We ran ωB97M-V/SMD//B3LYP-D4 on HCl attack on a GeH2(SiH3)-OH cluster representing SiGe with Ge–O bond rupture in aqueous medium (associative mechanism, 3 additional explicit waters, preformed etchant complex at 1 mol/L) (remark: this method missed its lab check) and found that its gas-phase electronic contribution to ΔG‡ at 25 °C is -24.4 kJ mol⁻¹, its continuum solvation correction ΔΔG_solv to the free-energy barrier at 25 °C is -1.6 kJ mol⁻¹, its ΔZPE‡ at 25 °C is 0.5 kJ mol⁻¹, its thermal enthalpy component of the free energy barrier at 25 °C is 1.2 kJ mol⁻¹ and its −TΔ‡S (25 °C) is 48.0 kJ mol⁻¹.
When Al solute at the (10-11)[1-210] STGB in hcp Ru (substitutional (Ru replaced), solute loading 1.52 atoms per nm²) is calculated with PBEsol + Landauer transport (remark: the same calculation in r2SCAN missed its lab check on pure metals' clean boundaries; may not be converged), the excess specific resistance relative to the clean boundary is 0.184 fΩ m², the areal resistance is 0.468 fΩ m², the average reflection probability R is 43.1 % and the areal Landauer conductance is 0.9206 ×10¹⁵ S/m².
We ran CCSD(T)//ωB97X-D3(BJ) on the reaction InF2(NH2)(g) + e⁻ → InF2⁻(g) + NH2⁺(g) + e⁻ (remark: not checked against measurements) and found that its minimum energy thermochemically required for the reaction at 0 K is 10.86 eV.
We ran a collision-limit estimate on ωB97M(2)//PBE0-D3(BJ) on the gas-phase reaction BiCl2(OSiMe3) → BiCl2 + OSiMe3 (remark: not checked against measurements) and found that its upper-limit estimate of log10(k∞ / s⁻¹) at T = 200 °C is -17.2, its upper-limit estimate of log10(k∞ / s⁻¹) at T = 300 °C is -10.8 and its upper-limit estimate of log10(k∞ / s⁻¹) at T = 400 °C is -6.3.
We ran r2SCAN+rVV10 on the reaction B-N + HF → B-F + H-N of one molecule with one B-N bond in amorphous SiBCN with 8% H (modelled as Si28B24N54C8H10) (at one 1.44 Å bond picked for a low transition state, with the attacked B bonded to 3 N, and the leaving N to 1 H, 1 B and 1 Si at angles of 116° and 118° to the bond, with the molecule beside it, before it reacts) (remark: the glass is a bond-switching model) and found that its distance between the attacked B and the leaving N is 1.44 Å, its B–F_mol distance at the attacked B is 4.15 Å, its separation of the migrating hydrogen from the molecule-derived fluorine is 0.97 Å and its separation between the departing nitrogen and the hydrogen being transferred is 4.36 Å.
When a Si(i) center in 2H-WSe2 is calculated with DD-RSH-CAM (remark: a lower state may be missing; a further charge may be stable; this method missed its lab check), the most positive thermodynamically stable charge state is 2 e and the lower end of the stable charge-state range is -2 e.
When [V(OH)(H2O)5]+ in water (octahedral structure, 2S + 1 = 4) is calculated with ωB97M-V/SMD//B3LYP-D4 with no outer waters, the Wiberg index for the vanadium–hydroxide bond is 0.42, the lowest Wiberg index between vanadium and an aqua ligand is 0.21 and the largest V–water Wiberg bond order is 0.23.
We ran r2SCAN+rVV10 on antipolar Pbca-ZrO2 with 6.25% of the host cations replaced by titanium (film constrained in plane to the (001) net of the polar phase, biaxially strained by -2%, own lowest-energy orientation, alloy modeled by one Zr30Ti2O64 SQS) (remark: not checked against measurements) and found that its smallest pseudocubic lattice constant is 4.940 Å, its intermediate pseudocubic lattice parameter is 5.159 Å and its largest pseudocubic lattice parameter is 5.243 Å.
When a B(i) center in 4H-SiC (P63mc) (4H polytype, +3 charge state, defect concentration 1×10²⁰ cm⁻³, free-carrier scattering neglected, directionally averaged) is calculated with HSE06 (partly with r2SCAN force constants) + T-matrix and Boltzmann transport (remark: the same calculation in r2SCAN missed its lab check on dopants that give free carriers; the defect's scattering is probably a little low; from a small supercell, whose images affect the defect strongly), the reduction in lattice thermal conductivity at 300 K is 28 % and the increase in inverse thermal conductivity at 300 K is 0.83 m K/kW.
We ran PBEsol (partly with r2SCAN force constants) + T-matrix and Boltzmann transport on a Ge(Al) center in AlSb ([defect] = 1×10²⁰ cm⁻³, q = +1, ignoring scattering from mobile carriers) (remark: the same calculation in r2SCAN missed its lab check on dopants that give free carriers; the defect's scattering is probably a little low) and found that its lattice thermal conductivity (T = 300 K, boundary mean free path Λb = 20 nm) is 4.42 W/m-K, its lattice thermal conductivity (T = 300 K, boundary mean free path Λb = 100 nm) is 9.98 W/m-K and its lattice thermal conductivity (T = 300 K, boundary mean free path Λb = 1000 nm) is 20.0 W/m-K.
When the V(N)–V(B) pair in cubic BN (charge -1, spin 1/2, about Cs symmetry, nucleus: N with 4 B at 1.56 to 1.59 Å, 2.45 Å from the atom with the most spin, mean of 2 alike) is calculated with HSE06 hybrid DFT, the spin-up minus spin-down p occupation in the atom's PAW sphere is 0.029 electrons.
When a surface Mo atom (bonded to 10 Mo, and to 2 C of the adsorbate; level with the adsorbate-free surface's top heavy atom) beside intact adsorbed W(CO)6 on uncovered (110) face of molybdenum (adsorbed at an areal density of 0.89/nm²) is calculated with r2SCAN ΔSCF on r2SCAN+rVV10 geometries (remark: its lab check passed, but had no case like this; partly dissociated, with a bond stretched by over 18%), the Mo 3d5/2 core-level binding energy (CLBE, Fermi-level reference, aligned to one measured peak) is 227.59 eV, the Mo 3d5/2 relative binding energy (substrate line set to zero) is -0.31 eV, the initial-state component of the Mo 3d5/2 binding energy shift with respect to the substrate line is -0.24 eV and the final-state (screening) contribution to the Mo 3d5/2 binding energy shift from the substrate line is -0.07 eV.